compound, symmetry, theory, remark, top zone-centre optical mode [cm-1]
Na4VO4(OH), "Pnma, no. 62", r2SCAN, without LO-TO splitting, 3777
Sr2Ti7O16, "R-3, no. 148", r2SCAN, without LO-TO splitting, 788
CaAs2, P21/m, r2SCAN, without LO-TO splitting, 256
Ca3Mg2Cu2P4, "P-3m1, no. 164", r2SCAN, without LO-TO splitting, 365